{"compound": "oxidation of the Si–Si bond in the silicon cluster model SiF3–Si(SiH3)3 by aqueous peracetic acid", "system": "3 additional explicit water molecules, 1 M etchant, stepwise oxidation", "method": "B3LYP-D4/C-PCM", "remark": "this method missed its lab check", "rise in G at 25 °C evaluated between the same two points as the ωB97M-V barrier [kJ mol⁻¹]": 30.6}
{"compound": "the aqueous cleavage of the Si-O bond of Si(OH)3-OH by F⁻ with NH4⁺", "system": "3 further explicit waters, etchant at 1 mol/L, its parts already together, associative path", "method": "B3LYP-D4/C-PCM", "remark": "this method missed its lab check", "rise in G at 25 °C evaluated between the same two points as the ωB97M-V barrier [kJ mol⁻¹]": 60.4}
{"compound": "aqueous reaction SiF3-NHSiH3 + HF2⁻ (Si–N scission, SiN_x cluster model)", "system": "associative pathway, 3 additional explicit waters, etchant concentration 1 mol/L", "method": "B3LYP-D4/C-PCM", "remark": "this method missed its lab check; ωB97M-V's Si-N barriers are far below those from measured etch rates", "rise in G at 25 °C evaluated between the same two points as the ωB97M-V barrier [kJ mol⁻¹]": 27.5}
{"compound": "reaction Si(OH)3-OGa(OH)2(H2O) + HF + H3O⁺ (aqueous Si–O cleavage, Ga silicate cluster model)", "system": "3 additional explicit water molecules, 1 M preassociated etchant, associative pathway", "method": "B3LYP-D4/C-PCM", "remark": "this method missed its lab check; the metal has fewer neighbors than in many solids, so may react far more easily than its film; the metal may hold too few waters; forms with a further bridge, which can be much lower, were left out", "rise in G at 25 °C evaluated between the same two points as the ωB97M-V barrier [kJ mol⁻¹]": 62.5}
{"compound": "the aqueous oxidation of the Si-Si bond of SiF-Si under the dimer of a nine-atom cage cut from Si(100) and capped with H (a cluster model of silicon) by HO2⁻", "system": "3 further explicit waters, etchant at 1 mol/L, multistep oxidation", "method": "B3LYP-D4/C-PCM", "remark": "this method missed its lab check", "rise in G at 25 °C evaluated between the same two points as the ωB97M-V barrier [kJ mol⁻¹]": 34.6}
{"compound": "aqueous cleavage of the Si-Si bond of Si(BH3⁻)(SiH3)(OH)-SiH3 (a cluster model of silicon with boron) by F⁻", "system": "microsolvated by 3 additional H2O, c(etchant) = 1 mol/L, direct path without an adduct", "method": "B3LYP-D4/C-PCM", "remark": "this method missed its lab check; continuum solvation is poor at so high a charge", "rise in G at 25 °C evaluated between the same two points as the ωB97M-V barrier [kJ mol⁻¹]": 103.3}
{"compound": "the aqueous cleavage of the Y-O bond of YCl2(H2O)-OY(OH)2(H2O) (a cluster model of Y2O3) by F⁻", "system": "3 further explicit waters, etchant at 1 mol/L, a path on which the metal first binds the new group", "method": "B3LYP-D4/C-PCM", "remark": "this method missed its lab check; the metal has fewer neighbors than in many solids, so may react far more easily than its film; the metal may hold too few waters; ωB97M-V's barriers on metals are below measured ones; forms with a further bridge, which can be much lower, were left out", "rise in G at 25 °C evaluated between the same two points as the ωB97M-V barrier [kJ mol⁻¹]": 46.0}
{"compound": "HF-promoted Si–N hydrolysis of the silicon nitride model cluster Si(NHSiH3)2(OH)-NHSiH3 in water", "system": "associative pathway, 3 additional explicit waters, etchant concentration 1 mol/L", "method": "B3LYP-D4/C-PCM", "remark": "this method missed its lab check; ωB97M-V's Si-N barriers are far below those from measured etch rates", "rise in G at 25 °C evaluated between the same two points as the ωB97M-V barrier [kJ mol⁻¹]": 61.9}